First-principles data

Within HSE06, LiLuS2 (lithium lutetium sulfide) in R-3m is found to have a computed lowest direct band-gap energy E_dir of 4.235 eV and a directional harmonic mean hole mass ⟨1/mh*⟩⁻¹ of 0.823 m0.
Within GW (G₀W₀@PBE), CaHF in Pmmn is found to have a computed lowest direct band-gap energy E_dir of 5.161 eV and a median optical excitation energy of 12.18 eV.